Simulation summary

We ran r2SCAN+U on Co<sub>2</sub>Mn<sub>3</sub>Cr(PO<sub>4</sub>)<sub>6</sub> [P1] and found that its effective mass of electrons is 1.30 m_0.
When Ra2NBr [R-3m] is calculated with r2SCAN+rVV10, the effective mass of electrons is 0.25 m_0.